formula; symmetry; method; C33 [GPa]; C44 [GPa]; Poisson's ratio (Hill); polycrystalline P-wave velocity [km s⁻¹]; vt (polycrystal) [km s⁻¹]; θD from elastic constants [K]
Ru6Nb2Ta3Ni; No. 99; r2SCAN; 302.6; 74.88; 0.353; 5.303; 2.529; 341.5